DFT results

At the r2SCAN+rVV10 level, an N atom (in C5H15N2Si; bonded to 2 C and Si) of the adsorbed product of the step O-H* + SiMe2(NMe2)2 → O-SiMe(NMe2)2* + CH4 on amorphous SiO2 with 4.1 OH per nm² (coverage 0.69 per nm²) (remark: one small patch, and a learned potential made the glass; the surface is metastable, as it has a lower form; the product may have lower forms) shows a N–C bond length of 1.45 Å, a N–Si bond length of 1.70 Å and a height h above the top non-H atom of the adsorbate-free slab of -0.1 Å.

According to r2SCAN+rVV10, an N atom (in C8H24N4Ta; bonded to 2 C and Ta; one of 2 alike) of reacted Ta(NMe2)5 (split into C8H24N4Ta (on Mo) and C2H6N (on Mo)) on clean (110) surface of molybdenum (at a coverage of 0.89/nm²) (remark: other products may be lower) has a N–C bond length of 1.45 Å, a N–Ta bond length of 2.08 Å and a height h above the top non-H atom of the adsorbate-free slab of 4.5 Å.